Relaxed structures from a DFT study of C substituting for Si at the coincidence interface of Si-terminated CoSi2(111) with N-terminated wurtzite AlN(000-1)

They can include metastable forms and reference structures, such as a clean host or a free molecule. Learned potentials proposed many of the starting structures, and made any amorphous part.

A periodic cell (Al52CCo36N52Si71), relaxed in r2SCAN with the first 53 atoms held:
212
Lattice="11.2757 0 0 -5.6379 9.765 0 -1.1469 0.1713 22.6088" pbc="T T T"
Co 1.336 0.037 0.411
Co 5.09 0.062 0.425
Co 3.143 3.246 0.444
Co -0.554 3.274 0.433
Co -2.417 6.636 0.377
Co 5.113 6.554 0.401
Co 3.284 9.759 0.373
Co 6.971 3.286 0.582
Si -0.534 5.492 1.172
Si 3.195 5.456 1.185
Si 1.358 8.713 1.197
Si 5.07 2.213 1.343
Si 8.859 2.172 1.307
Si 6.989 5.485 1.274
Si 5.119 8.709 1.316
Si -2.42 8.757 1.317
Si 1.305 2.182 1.351
N 0.176 6.709 19.482
N 4.488 2.232 19.63
N 7.559 2.936 19.614
N -0.649 3.712 19.625
N 2.351 4.533 19.625
N 5.415 5.24 19.62
N -2.798 5.924 19.609
N 3.19 7.514 19.621
N -2.012 8.928 19.637
N 0.988 9.7 19.614
N 9.715 0.719 19.677
N 1.488 1.466 19.693
N -5.023 8.213 19.681
Al 6.229 1.706 20.177
Al 4.09 4 20.186
Al 7.144 4.7 20.184
Al -1.04 5.482 20.207
Al 1.856 6.281 20.202
Al -0.272 8.388 20.196
Al 3.259 0.918 20.273
Al -1.973 2.517 20.271
Al 1.117 3.248 20.291
Al 4.889 6.96 20.266
Al -3.301 7.631 20.295
Al 2.716 9.279 20.291
Al 0.179 0.21 20.4
Si 0.177 4.501 22.486
Si -5.459 7.832 22.547
Si 2.111 7.807 22.468
Si -1.71 7.852 22.473
Si -1.66 1.294 22.553
Si 2.057 1.276 22.568
Si 5.848 1.311 22.583
Si 3.943 4.515 22.59
Si -3.594 4.557 22.588
Co 0.189 6.721 22.59
Si 1.339 6.545 2.718
Si 5.081 6.532 2.745
Si -2.417 6.559 2.744
Si 3.202 3.244 2.796
Si -0.534 3.251 2.78
Si 6.964 3.255 2.842
Si -4.295 9.779 2.798
Si -0.553 9.785 2.773
Si 3.223 9.761 2.76
Co -0.51 5.463 3.448
Co 8.857 2.146 3.549
Co 3.177 5.447 3.471
Co 6.964 5.474 3.508
Co 1.322 8.684 3.497
Co 5.079 2.148 3.62
Co 1.342 2.167 3.622
Co -2.415 8.7 3.598
Co 5.09 8.678 3.568
Si -2.405 4.357 4.168
Si 5.065 4.361 4.234
Si 1.326 4.339 4.338
Si 3.192 7.607 4.337
Si -0.545 1.071 4.363
Si 6.981 1.058 4.38
Si -4.308 7.629 4.359
Si -0.538 7.602 4.367
Si 3.2 1.077 4.46
Si -0.499 5.419 5.743
Si 6.932 5.439 5.73
Si 8.863 2.085 5.81
Si 3.125 5.42 5.78
Si 1.326 8.649 5.844
Si 5.071 8.688 5.848
Si 1.342 2.113 5.913
Si 5.097 2.089 5.883
Si -2.426 8.688 5.874
Co -2.431 4.331 6.399
Co 5.066 4.341 6.514
Co -0.557 1.04 6.689
Co 1.31 4.361 6.735
Co 3.173 7.586 6.652
Co 7.051 1.028 6.814
Co -0.533 7.517 6.755
Co -4.322 7.646 6.77
Co 3.201 1.017 6.878
Si -0.61 3.236 7.13
Si 7.004 3.271 7.081
Si -2.429 6.411 7.07
Si 4.979 6.461 7.125
Si 3.213 3.229 7.257
Si -0.502 9.72 7.326
Si 1.354 6.508 7.586
Si 3.303 9.658 7.571
Si -4.355 9.804 7.667
C 6.386 7.027 8.354
Si 5.207 3.786 8.745
Si -2.454 4.322 8.719
Si -0.572 1.162 8.946
Si 3.301 7.39 8.934
Si 1.656 4.327 8.997
Si -1.389 7.476 8.977
Si 7.034 0.511 9.089
Co -3.425 6.469 9.129
Co 7.182 2.8 9.252
Co -0.447 3.524 9.31
Co 5.29 6.015 9.326
Co 3.434 2.597 9.414
Co -0.932 9.643 9.487
Co 3.474 9.554 9.957
Co 1.827 6.246 10.247
Si 5.525 1.846 10.342
Si 9.086 2.284 10.301
Si 6.983 4.765 10.303
Si -0.555 5.571 10.257
Co 0.651 0.092 10.44
Si 1.18 2.458 10.434
Si 3.672 4.622 10.409
Si -3.421 8.247 10.435
Si 0.432 8.162 10.448
Si 5.107 7.899 10.507
Si 2.898 0.794 10.566
N 6.07 1.797 12.126
N 9.225 2.485 12.105
N 7.091 4.796 12.107
N -1.041 5.508 12.055
N 1.099 3.139 12.171
N 4.024 4.158 12.169
N 4.978 7.193 12.199
N -3.202 7.81 12.203
N -0.125 8.465 12.182
N 2.79 9.328 12.164
N 1.942 6.263 12.275
N 0.215 0.274 12.415
N 3.196 0.982 12.355
Al -0.673 3.701 12.632
Al -2.801 6.021 12.646
Al 9.733 0.722 12.745
Al 7.475 3.002 12.667
Al 5.353 5.393 12.712
Al 3.183 7.596 12.732
Al 1.095 9.821 12.72
Al 4.41 2.348 12.798
Al 2.288 4.528 12.786
Al 0.248 6.729 12.807
Al -1.871 9.011 12.796
Al 1.475 1.459 12.945
Al -4.952 8.34 12.874
N 7.535 3.004 14.582
N -0.681 3.734 14.565
N 5.382 5.287 14.618
N -2.838 5.992 14.567
N 1.043 9.793 14.63
N 9.724 0.762 14.672
N 4.496 2.291 14.68
N 2.331 4.489 14.675
N 0.176 6.745 14.679
N 3.226 7.533 14.658
N -4.982 8.25 14.739
N -1.952 9.002 14.68
N 1.494 1.502 14.794
Al 6.241 1.766 15.233
Al -1.993 2.5 15.212
Al 7.12 4.76 15.195
Al -1.123 5.47 15.199
Al 1.938 6.264 15.22
Al -0.228 8.515 15.242
Al 2.785 9.285 15.234
Al 0.172 0.245 15.293
Al 3.231 0.992 15.292
Al 1.037 3.252 15.282
Al 4.077 4.036 15.258
Al 4.952 7.029 15.262
Al -3.252 7.734 15.26
N 6.244 1.74 17.135
N -1.983 2.489 17.124
N 7.126 4.735 17.107
N -1.121 5.459 17.084
N 1.934 6.253 17.107
N -0.254 8.499 17.119
N 2.775 9.266 17.14
N 0.176 0.228 17.192
N 3.221 0.97 17.182
N 1.052 3.243 17.17
N 4.087 4.007 17.153
N 4.95 7.003 17.158
N -3.279 7.718 17.152
Al 0.182 6.729 17.626
Al 4.506 2.241 17.733
Al 7.562 2.977 17.712
Al -0.68 3.728 17.732
Al 2.344 4.514 17.728
Al 5.399 5.256 17.724
Al -2.831 5.968 17.715
Al 3.21 7.515 17.722
Al -1.988 8.971 17.74
Al 1.037 9.738 17.719
Al 9.72 0.734 17.764
Al 1.478 1.478 17.776
Al -5.016 8.241 17.77

A slab (Al52CCo36N52Si71, net moment 5.9 μB), relaxed in r2SCAN with the first 53 atoms held:
212
Lattice="11.2757 0 0 -5.6379 9.765 0 0 0 33.66" pbc="T T F"
N 0.176 6.709 13.651
N 9.715 0.719 13.846
N 4.488 2.232 13.799
N 7.559 2.936 13.782
N -0.649 3.712 13.794
N 2.351 4.533 13.793
N 5.415 5.24 13.789
N -2.798 5.924 13.778
N 3.19 7.514 13.79
N 6.253 8.213 13.85
N -2.012 8.928 13.806
N 0.988 9.7 13.783
N 1.488 1.466 13.862
Al 6.229 1.706 14.346
Al 3.259 0.918 14.441
Al 9.303 2.517 14.44
Al 4.09 4 14.354
Al 7.144 4.7 14.353
Al -1.04 5.482 14.376
Al 1.856 6.281 14.371
Al 4.889 6.96 14.434
Al -0.272 8.388 14.364
Al 1.117 3.248 14.46
Al -3.301 7.631 14.463
Al 2.716 9.279 14.459
Al 0.179 0.21 14.569
Si 2.111 7.807 16.637
Si -1.71 7.852 16.642
Si 2.057 1.276 16.737
Si 9.616 1.294 16.721
Si 0.177 4.501 16.654
Si 5.817 7.832 16.716
Si 5.848 1.311 16.752
Si 3.943 4.515 16.758
Si 7.682 4.557 16.756
Co 0.189 6.721 16.759
Co 0.189 0.208 17.189
Co 3.943 0.233 17.203
Co 7.775 0.165 17.151
Co -1.701 3.445 17.211
Co 1.996 3.418 17.222
Co 3.966 6.725 17.178
Co -3.564 6.808 17.154
Co 5.824 3.458 17.36
Si -1.681 5.663 17.95
Si 2.048 5.628 17.963
Si 0.211 8.884 17.974
Si 7.712 2.344 18.084
Si 0.158 2.354 18.128
Si 3.924 2.384 18.12
Si 5.842 5.656 18.052
Si -3.567 8.929 18.094
Si 3.972 8.88 18.094
C -0.272 8.478 5.007
N -0.253 8.477 6.205
N 3.215 0.979 6.512
N 6.243 1.729 6.527
N -1.134 5.463 6.522
N 1.929 6.222 6.524
N -3.3 7.714 6.508
N 2.792 9.223 6.505
N 0.197 0.212 6.624
N 9.276 2.45 6.625
N 1.041 3.229 6.617
N 4.09 3.956 6.628
N 7.124 4.728 6.628
N 4.939 6.974 6.623
Al 6.83 0.101 6.943
Al 4.529 2.15 6.917
Al -0.721 3.768 6.941
Al 2.349 4.528 6.947
Al -2.811 6.018 6.901
Al 0.226 6.532 6.94
Al 3.153 7.498 6.902
Al -2.187 9.034 6.943
Al 9.691 0.654 6.952
Al 1.546 1.466 6.956
Al 7.499 2.937 6.963
Al 5.384 5.22 7.006
Al 6.304 8.194 6.956
N 9.733 0.722 8.899
N 1.465 1.457 8.903
N 4.508 2.232 8.912
N 7.572 2.969 8.914
N -0.672 3.692 8.888
N 2.349 4.444 8.896
N 5.383 5.222 8.925
N -2.88 5.957 8.89
N 0.172 6.752 8.851
N 3.243 7.475 8.89
N 6.236 8.237 8.904
N -1.972 8.967 8.853
N 1.028 9.707 8.854
Al -1.132 5.466 9.335
Al 1.927 6.231 9.34
Al 3.219 0.961 9.384
Al 6.24 1.71 9.375
Al 9.302 2.461 9.436
Al 1.052 3.201 9.435
Al 4.076 3.959 9.439
Al 7.13 4.715 9.435
Al 4.947 6.989 9.44
Al -3.291 7.714 9.375
Al -0.262 8.48 9.413
Al 2.781 9.221 9.372
Al 0.175 0.215 9.45
N 3.204 0.949 11.342
N 6.244 1.707 11.331
N -1.115 5.449 11.276
N 1.924 6.23 11.281
N -3.298 7.713 11.328
N -0.272 8.478 11.313
N 2.774 9.244 11.324
N 0.18 0.211 11.378
N 9.301 2.459 11.357
N 1.064 3.21 11.358
N 4.084 3.978 11.363
N 7.122 4.709 11.356
N 4.951 6.984 11.363
Al -2.831 5.96 11.845
Al 0.179 6.712 11.769
Al 3.202 7.491 11.85
Al 9.72 0.708 11.907
Al 1.483 1.458 11.916
Al 4.503 2.21 11.859
Al 7.557 2.948 11.859
Al -0.671 3.718 11.863
Al 2.344 4.496 11.863
Al 5.393 5.232 11.874
Al 6.257 8.224 11.909
Al -2.005 8.958 11.868
Al 1.032 9.716 11.855
Si 7.718 0.202 19.546
Si -3.569 6.734 19.539
Si 0.19 6.718 19.489
Si 3.954 6.72 19.545
Si 0.188 0.208 19.58
Si 3.944 0.217 19.564
Si -1.696 3.456 19.566
Si 2.053 3.456 19.579
Si 5.826 3.465 19.631
Co -1.669 5.648 20.23
Co 2.049 5.648 20.24
Co 0.192 8.864 20.229
Co 7.715 2.364 20.344
Co 5.833 5.652 20.323
Co -3.568 8.893 20.342
Co 3.948 8.885 20.34
Co 0.181 2.374 20.366
Co 3.935 2.376 20.365
Si 2.064 1.292 21.117
Si 5.829 1.269 21.072
Si 9.586 1.287 21.114
Si 0.187 4.556 21.086
Si 3.939 4.568 21.075
Si 7.724 4.56 21.07
Si -1.682 7.801 21.074
Si 2.064 7.8 21.077
Si 5.831 7.803 21.104
Si 7.714 2.381 22.643
Si -1.682 5.641 22.572
Si 2.07 5.639 22.578
Si 5.834 5.639 22.623
Si -3.565 8.888 22.646
Si 0.195 8.882 22.557
Si 3.956 8.886 22.645
Si 0.193 2.382 22.669
Si 3.949 2.382 22.656
Co 2.081 1.288 23.421
Co 5.832 1.28 23.366
Co 9.581 1.287 23.418
Co 0.193 4.574 23.384
Co 3.945 4.562 23.378
Co 7.722 4.559 23.372
Co -1.677 7.801 23.363
Co 2.066 7.802 23.366
Co 5.834 7.801 23.407
Si -1.679 3.473 24.145
Si 2.067 3.476 24.147
Si 5.834 3.46 24.133
Si 0.193 0.208 24.162
Si 3.966 0.195 24.152
Si 7.697 0.195 24.151
Si -3.548 6.724 24.153
Si 0.195 6.732 24.15
Si 3.939 6.726 24.153
Si 2.119 1.268 25.717
Si 5.833 1.301 25.658
Si 9.55 1.268 25.716
Si 0.196 4.601 25.69
Si 3.949 4.554 25.683
Si 7.719 4.553 25.678
Si -1.686 7.8 25.654
Si 2.079 7.798 25.656
Si 5.835 7.806 25.706
Co 0.196 0.223 26.442
Co 4.012 0.176 26.432
Co 7.656 0.176 26.431
Co -1.671 3.458 26.427
Co 2.064 3.458 26.429
Co 5.835 3.472 26.424
Co -3.56 6.718 26.448
Co 3.955 6.719 26.447
Co 0.196 6.783 26.433
Si 3.941 2.393 27.049
Si 7.728 2.394 27.05
Si 0.196 2.386 27.063
Si -1.682 5.607 27.064
Si 2.074 5.609 27.063
Si 5.837 5.632 27.096
Si -3.578 8.9 27.068
Si 3.971 8.899 27.067

A slab (Al52CCo36N52Si71, net moment 8 μB), relaxed in r2SCAN with the first 53 atoms held:
212
Lattice="11.2757 0 0 -5.6379 9.765 0 0 0 33.66" pbc="T T F"
N 0.176 6.709 13.651
N 9.715 0.719 13.846
N 4.488 2.232 13.799
N 7.559 2.936 13.782
N -0.649 3.712 13.794
N 2.351 4.533 13.793
N 5.415 5.24 13.789
N -2.798 5.924 13.778
N 3.19 7.514 13.79
N 6.253 8.213 13.85
N -2.012 8.928 13.806
N 0.988 9.7 13.783
N 1.488 1.466 13.862
Al 6.229 1.706 14.346
Al 3.259 0.918 14.441
Al 9.303 2.517 14.44
Al 4.09 4 14.354
Al 7.144 4.7 14.353
Al -1.04 5.482 14.376
Al 1.856 6.281 14.371
Al 4.889 6.96 14.434
Al -0.272 8.388 14.364
Al 1.117 3.248 14.46
Al -3.301 7.631 14.463
Al 2.716 9.279 14.459
Al 0.179 0.21 14.569
Si 2.111 7.807 16.637
Si -1.71 7.852 16.642
Si 2.057 1.276 16.737
Si 9.616 1.294 16.721
Si 0.177 4.501 16.654
Si 5.817 7.832 16.716
Si 5.848 1.311 16.752
Si 3.943 4.515 16.758
Si 7.682 4.557 16.756
Co 0.189 6.721 16.759
Co 0.189 0.208 17.189
Co 3.943 0.233 17.203
Co 7.775 0.165 17.151
Co -1.701 3.445 17.211
Co 1.996 3.418 17.222
Co 3.966 6.725 17.178
Co -3.564 6.808 17.154
Co 5.824 3.458 17.36
Si -1.681 5.663 17.95
Si 2.048 5.628 17.963
Si 0.211 8.884 17.974
Si 7.712 2.344 18.084
Si 0.158 2.354 18.128
Si 3.924 2.384 18.12
Si 5.842 5.656 18.052
Si -3.567 8.929 18.094
Si 3.972 8.88 18.094
N 3.216 0.968 6.538
N 9.28 2.467 6.501
N -1.122 5.465 6.549
N 4.951 6.967 6.501
N -0.26 8.471 6.538
N 0.176 0.207 6.618
N 6.244 1.714 6.627
N 1.04 3.209 6.616
N 4.081 3.968 6.55
N 7.112 4.719 6.626
N 1.91 6.225 6.622
N -3.29 7.731 6.615
N 2.782 9.23 6.614
Al 9.705 0.783 6.947
Al 4.462 2.234 6.928
Al -0.749 3.721 6.898
Al 5.327 5.243 6.912
Al 0.122 6.737 6.909
Al 3.281 7.458 6.94
Al 6.201 8.173 6.95
Al -1.949 9.019 6.909
Al 1.001 9.681 6.95
Al 1.532 1.44 6.965
Al 7.609 2.946 6.953
Al 2.391 4.451 6.957
Al -2.806 5.959 6.951
N 9.731 0.691 8.894
N 1.466 1.464 8.904
N 4.524 2.202 8.908
N 7.544 2.968 8.905
N -0.668 3.696 8.882
N 2.339 4.465 8.897
N 5.394 5.22 8.902
N -2.875 5.973 8.892
N 0.197 6.716 8.889
N 3.206 7.483 8.887
N 6.26 8.24 8.896
N -2.011 8.961 8.888
N 1.062 9.745 8.892
Al -1.113 5.453 9.343
Al -0.262 8.475 9.348
Al 0.181 0.21 9.448
Al 3.212 0.951 9.394
Al 6.247 1.719 9.432
Al 9.299 2.458 9.382
Al 1.045 3.213 9.432
Al 4.093 3.964 9.385
Al 7.111 4.718 9.427
Al 1.918 6.223 9.404
Al 4.954 6.976 9.384
Al -3.296 7.723 9.429
Al 2.784 9.229 9.428
N 3.204 0.952 11.349
N 9.299 2.456 11.333
N 4.084 3.975 11.339
N -1.12 5.448 11.282
N 1.931 6.23 11.313
N 4.948 6.987 11.337
N -0.27 8.48 11.29
N 2.777 9.241 11.349
N 0.181 0.21 11.377
N 6.243 1.71 11.358
N 1.065 3.21 11.358
N 7.126 4.71 11.352
N -3.302 7.707 11.354
Al 0.175 6.718 11.764
Al 9.723 0.715 11.907
Al 1.483 1.459 11.916
Al 4.498 2.216 11.862
Al 7.564 2.951 11.859
Al -0.674 3.714 11.854
Al 2.351 4.488 11.864
Al 5.39 5.232 11.856
Al -2.831 5.955 11.854
Al 3.211 7.489 11.862
Al 6.249 8.222 11.91
Al -1.998 8.958 11.861
Al 1.026 9.71 11.857
Si 7.717 0.201 19.546
Si -3.567 6.733 19.539
Si 0.194 6.716 19.489
Si 3.954 6.718 19.545
Si 0.188 0.213 19.58
Si 3.945 0.219 19.565
Si -1.692 3.452 19.566
Si 2.058 3.458 19.579
Si 5.826 3.463 19.633
Co -1.663 5.639 20.223
Co 2.052 5.65 20.241
Co 0.194 8.863 20.232
Co 7.716 2.359 20.341
Co 5.835 5.651 20.326
Co -3.571 8.897 20.337
Co 3.947 8.886 20.335
Co 0.191 2.379 20.376
Co 3.937 2.374 20.368
Si 2.071 1.292 21.14
Si 5.83 1.268 21.085
Si 9.589 1.288 21.108
Si 0.195 4.561 21.111
Si 3.936 4.566 21.079
Si 7.728 4.554 21.062
Si -1.684 7.796 21.051
Si 2.067 7.801 21.089
Si 5.828 7.806 21.096
Si 7.717 2.366 22.638
Si -1.685 5.623 22.556
Si 5.825 5.633 22.628
Si 2.078 5.652 22.578
Si -3.581 8.896 22.634
Si 0.18 8.872 22.561
Si 3.946 8.893 22.638
Si 0.229 2.404 22.682
Si 3.967 2.379 22.659
Co -1.708 7.781 23.327
Co 5.84 1.261 23.39
Co 9.613 1.303 23.4
Co 7.723 4.535 23.363
Co 0.209 4.607 23.424
Co 3.943 4.559 23.384
Co 2.056 7.814 23.387
Co 5.817 7.812 23.397
Co 2.115 1.286 23.459
Si 7.744 0.219 24.14
Si 5.833 3.457 24.137
Si -3.604 6.688 24.107
Si 0.207 0.214 24.167
Si 3.988 0.167 24.166
Si -1.665 3.479 24.154
Si 2.076 3.479 24.175
Si 3.939 6.722 24.154
Si 0.184 6.769 24.172
Si -1.844 7.704 25.53
Si 2.175 1.252 25.75
Si 5.873 1.26 25.67
Si 9.625 1.312 25.701
Si 7.702 4.53 25.675
Si 3.961 4.558 25.691
Si 0.209 4.656 25.721
Si 2.066 7.849 25.665
Si 5.807 7.8 25.702
Co 5.828 3.417 26.427
Co -1.645 3.508 26.441
Co -3.606 6.69 26.422
Co 3.907 6.734 26.444
Co 0.252 0.22 26.452
Co 7.703 0.2 26.451
Co 2.089 3.476 26.464
Co 0.078 7.165 26.518
Co -1.371 9.655 26.499
C 0.47 9.054 26.654
Si 3.982 2.291 27.1
Si 0.199 2.385 27.058
Si 7.772 2.395 27.085
Si -1.685 5.645 27.087
Si 5.798 5.608 27.098
Si 1.997 5.702 27.116
Si -3.553 8.873 27.081
Si 3.995 8.931 27.097

A slab (Al52CCo36N52Si71, net moment 8 μB), relaxed in r2SCAN with the first 53 atoms held:
212
Lattice="11.2757 0 0 -5.6379 9.765 0 0 0 33.66" pbc="T T F"
N 0.176 6.709 13.651
N 9.715 0.719 13.846
N 4.488 2.232 13.799
N 7.559 2.936 13.782
N -0.649 3.712 13.794
N 2.351 4.533 13.793
N 5.415 5.24 13.789
N -2.798 5.924 13.778
N 3.19 7.514 13.79
N 6.253 8.213 13.85
N -2.012 8.928 13.806
N 0.988 9.7 13.783
N 1.488 1.466 13.862
Al 6.229 1.706 14.346
Al 3.259 0.918 14.441
Al 9.303 2.517 14.44
Al 4.09 4 14.354
Al 7.144 4.7 14.353
Al -1.04 5.482 14.376
Al 1.856 6.281 14.371
Al 4.889 6.96 14.434
Al -0.272 8.388 14.364
Al 1.117 3.248 14.46
Al -3.301 7.631 14.463
Al 2.716 9.279 14.459
Al 0.179 0.21 14.569
Si 2.111 7.807 16.637
Si -1.71 7.852 16.642
Si 2.057 1.276 16.737
Si 9.616 1.294 16.721
Si 0.177 4.501 16.654
Si 5.817 7.832 16.716
Si 5.848 1.311 16.752
Si 3.943 4.515 16.758
Si 7.682 4.557 16.756
Co 0.189 6.721 16.759
Co 0.189 0.208 17.189
Co 3.943 0.233 17.203
Co 7.775 0.165 17.151
Co -1.701 3.445 17.211
Co 1.996 3.418 17.222
Co 3.966 6.725 17.178
Co -3.564 6.808 17.154
Co 5.824 3.458 17.36
Si -1.681 5.663 17.95
Si 2.048 5.628 17.963
Si 0.211 8.884 17.974
Si 7.712 2.344 18.084
Si 0.158 2.354 18.128
Si 3.924 2.384 18.12
Si 5.842 5.656 18.052
Si -3.567 8.929 18.094
Si 3.972 8.88 18.094
N 3.216 0.968 6.537
N 9.28 2.467 6.501
N -1.122 5.465 6.548
N 4.951 6.968 6.5
N -0.26 8.471 6.539
N 0.176 0.207 6.617
N 6.244 1.714 6.627
N 1.04 3.209 6.616
N 4.081 3.968 6.55
N 7.111 4.72 6.625
N 1.91 6.225 6.622
N -3.29 7.731 6.614
N 2.782 9.23 6.613
Al 9.705 0.783 6.947
Al 4.462 2.233 6.927
Al -0.749 3.721 6.897
Al 5.327 5.244 6.912
Al 0.121 6.737 6.909
Al 3.281 7.458 6.939
Al 6.202 8.173 6.949
Al -1.95 9.019 6.909
Al 1.001 9.681 6.95
Al 1.532 1.44 6.964
Al 7.609 2.947 6.953
Al 2.391 4.451 6.957
Al -2.806 5.96 6.951
N 9.731 0.691 8.894
N 1.466 1.464 8.904
N 4.523 2.202 8.908
N 7.544 2.968 8.904
N -0.668 3.696 8.882
N 2.34 4.465 8.897
N 5.394 5.22 8.902
N -2.875 5.972 8.891
N 0.197 6.716 8.889
N 3.206 7.483 8.887
N 6.259 8.24 8.896
N -2.011 8.961 8.888
N 1.062 9.745 8.892
Al -1.113 5.454 9.343
Al -0.262 8.475 9.348
Al 0.181 0.21 9.448
Al 3.212 0.951 9.394
Al 6.247 1.719 9.431
Al 9.299 2.458 9.382
Al 1.045 3.213 9.432
Al 4.093 3.964 9.385
Al 7.111 4.718 9.427
Al 1.918 6.223 9.403
Al 4.954 6.976 9.384
Al -3.296 7.723 9.428
Al 2.784 9.229 9.428
N 3.204 0.952 11.349
N 9.299 2.456 11.333
N 4.084 3.975 11.339
N -1.12 5.448 11.282
N 1.931 6.23 11.313
N 4.948 6.987 11.337
N -0.27 8.48 11.29
N 2.777 9.241 11.349
N 0.181 0.21 11.376
N 6.243 1.711 11.357
N 1.065 3.21 11.358
N 7.126 4.71 11.351
N -3.302 7.707 11.353
Al 0.175 6.718 11.764
Al 9.723 0.714 11.907
Al 1.483 1.459 11.916
Al 4.498 2.216 11.862
Al 7.564 2.951 11.859
Al -0.674 3.714 11.854
Al 2.351 4.488 11.864
Al 5.39 5.232 11.856
Al -2.832 5.955 11.854
Al 3.211 7.489 11.862
Al 6.249 8.222 11.91
Al -1.998 8.958 11.861
Al 1.026 9.711 11.857
Si 7.716 0.201 19.547
Si -3.569 6.734 19.54
Si 0.186 6.717 19.49
Si 3.952 6.72 19.545
Si 0.187 0.21 19.581
Si 3.941 0.216 19.565
Si -1.695 3.456 19.567
Si 2.05 3.455 19.58
Si 5.826 3.463 19.632
Co -1.67 5.647 20.228
Co 2.046 5.647 20.236
Co 0.189 8.862 20.231
Co 7.717 2.361 20.343
Co 5.833 5.652 20.325
Co -3.569 8.893 20.339
Co 3.947 8.887 20.339
Co 0.18 2.375 20.373
Co 3.932 2.374 20.364
Si 2.064 1.291 21.129
Si 5.828 1.268 21.068
Si 9.585 1.287 21.128
Si 0.186 4.559 21.101
Si 3.935 4.568 21.071
Si 7.727 4.559 21.067
Si -1.686 7.8 21.088
Si 2.064 7.799 21.075
Si 5.831 7.807 21.1
Si 7.718 2.378 22.641
Si -1.683 5.644 22.568
Si 2.068 5.64 22.57
Si 5.83 5.639 22.627
Si -3.561 8.886 22.642
Si 0.196 8.884 22.564
Si 3.952 8.893 22.644
Si 0.194 2.387 22.681
Si 3.946 2.384 22.654
Co 2.086 1.284 23.435
Co 5.828 1.283 23.359
Co 9.579 1.288 23.44
Co 0.192 4.585 23.402
Co 3.936 4.56 23.37
Co 7.723 4.551 23.367
Co -1.674 7.801 23.382
Co 2.065 7.799 23.36
Co 5.827 7.811 23.4
Si 5.83 3.475 24.133
Si -3.57 6.713 24.133
Si 0.195 0.208 24.177
Si 3.971 0.199 24.169
Si 7.695 0.194 24.161
Si -1.678 3.478 24.164
Si 2.063 3.475 24.167
Si 0.202 6.739 24.177
Si 3.95 6.719 24.151
Si 5.857 1.355 25.624
Si -1.717 7.779 25.635
Si 2.133 7.795 25.624
Si 2.135 1.27 25.736
Si 9.546 1.27 25.744
Si 0.204 4.621 25.712
Si 3.952 4.56 25.674
Si 7.717 4.566 25.678
Si 5.842 7.802 25.704
Co -1.671 3.48 26.447
Co 2.076 3.467 26.449
Co 5.83 3.476 26.429
Co -3.546 6.73 26.422
Co 4.15 0.137 26.507
Co 0.211 0.218 26.458
Co 7.629 0.163 26.451
Co 3.953 6.717 26.451
Co 0.231 6.929 26.526
C -0.314 8.597 26.836
Si 0.21 2.396 27.067
Si 3.945 2.385 27.086
Si 7.725 2.406 27.082
Si 2.064 5.62 27.11
Si 5.854 5.646 27.108
Si -1.66 5.651 27.12
Si -3.535 8.899 27.112
Si 3.978 8.895 27.095
